{"formula": "MgCdCs₂I₂Br₄", "sg": "I4/mmm, tetragonal", "xc": "HSE06 hybrid DFT", "calculated E_g (direct) [eV]": 2.173, "harmonic average of the effective mass of holes over crystal directions [m_0]": 0.943}
{"formula": "InGa", "sg": "Cmcm", "xc": "DFT (PBEsol)", "average volume per atom [A^3/atom]": 21.9}
{"formula": "MoGeP", "sg": "P4/nmm, tetragonal", "xc": "HSE06 hybrid DFT", "calculated E_gap [eV]": 0.00}
{"formula": "Ga3AlP3N", "sg": "Pmm2", "xc": "WC", "D(E) averaged from about 0.4 eV below to about 0.4 eV above E_F [states/eV per atom]": 0.024}
{"formula": "KRhSSe", "sg": "R3m", "xc": "DFT-LDA", "harmonic average of the effective mass of holes over crystal directions [m_0]": 1.291}
{"formula": "HfSn₃O₈", "sg": "Immm, orthorhombic", "xc": "AM05", "calculated E_g (direct) [eV]": 1.780}
{"formula": "HfGe3Zr4N2", "sg": "Fmmm", "xc": "r2SCAN meta-GGA", "remark": "without LO-TO splitting", "highest optical phonon frequency at Γ [cm-1]": 594}
{"formula": "NaHg2AlS4", "sg": "I-42m", "xc": "HSE06 hybrid DFT", "remark": "without LO-TO splitting", "highest optical phonon frequency at Γ [cm-1]": 438}
{"formula": "Mg₃Ir₂Rh", "sg": "P4/mmm, tetragonal", "xc": "rVV10", "D(E) averaged from about 0.2 eV below to about 0.2 eV above E_F [states/eV per atom]": 0.789}
{"formula": "TiW2NbC4", "sg": "Pmm2", "xc": "optPBE-vdW", "average volume per atom [A^3/atom]": 10.7}
{"formula": "GaMnInF₆", "sg": "P312, trigonal", "case": "(0001) biaxial strain, ε = +3%", "xc": "PBEsol0", "average volume per atom [A^3/atom]": 16.7}
{"formula": "AuZr₂C", "sg": "P6₃/mmc, hexagonal", "xc": "PET-OMAD-S (machine-learned potential)", "average volume per atom [A^3/atom]": 16.5}
{"formula": "GaAl6Sb7", "sg": "R3m", "xc": "PBEsol+D3(BJ)", "formation enthalpy [eV per atom]": -0.02}
{"formula": "GaIr₂YCa", "sg": "Imm2, orthorhombic", "case": "[001], [100] shear strain component = +1.5%", "xc": "DFT (PBEsol)", "D(E) averaged from about 0.2 eV below to about 0.2 eV above E_F [states/eV per atom]": 0.537, "strain energy [meV per atom]": 0.657, "shear stress [GPa]": 0.708}
{"formula": "ordered ZnS₀.₅Se₀.₅", "sg": "R3m, rhombohedral", "case": "(0001)-plane biaxial strain: +2%, cell clamped out of plane", "xc": "DFT (PBEsol)", "strain energy [meV per atom]": 6.911, "mean in-plane stress (negative in compression) [GPa]": 3.152}
{"formula": "GeSiC", "sg": "P3m1, trigonal", "case": "pressure: 3 GPa", "xc": "HSE12s", "calculated E_gap [eV]": 0.00}
{"formula": "HfTe2", "sg": "P63mc", "case": "on the lattice of TiTe2", "xc": "r2SCAN meta-GGA", "D(E) averaged from about 0.2 eV below to about 0.2 eV above E_F [states/eV per atom]": 0.291}
{"formula": "WNbSe₂Te₂", "sg": "P3m1, trigonal", "xc": "rVV10", "formation enthalpy [eV per atom]": -0.37}
{"formula": "Zr₃Sc", "sg": "Pmm2, orthorhombic", "xc": "DFT (PBEsol)", "lowest zone-centre optic mode frequency (negative when imaginary) [cm-1]": 82.03, "dimensionless electron–phonon coupling λ_el-ph": 0.374, "mean free path of electrons at 300 K [nm]": 4.936}
{"formula": "CaN₆", "sg": "P2₁/m, monoclinic", "xc": "r2SCAN+SOC", "harmonic average of the effective mass of holes over crystal directions [m_0]": 2.811}
{"formula": "CdAgAsS₄", "sg": "I4̄, tetragonal", "xc": "MACE-MPA-0 (machine-learned potential)", "bulk modulus [GPa]": 24}
{"formula": "Os2O5", "sg": "C2/m", "xc": "optB86b-vdW", "D(E) averaged from about 0.2 eV below to about 0.2 eV above E_F [states/eV per atom]": 0.353}
{"formula": "TaZr2CN2", "sg": "Imm2", "xc": "DFT (PBEsol)", "D(E) averaged from about 0.2 eV below to about 0.2 eV above E_F [states/eV per atom]": 0.311, "isotropic shear modulus μ (Hill approximation) [GPa]": 174.8, "modulus of elasticity (Hill average) [GPa]": 434.9, "Drude plasma energy ħω_p averaged over directions [eV]": 7.094, "ρ_0λ averaged over transport directions [10⁻¹⁶ Ω m²]": 8.629, "polycrystalline Poisson's ratio ν (Hill average)": 0.244}
{"formula": "NbTaK₂O₆", "sg": "Imm2, orthorhombic", "xc": "rev-vdW-DF2", "calculated E_g (direct) [eV]": 2.114}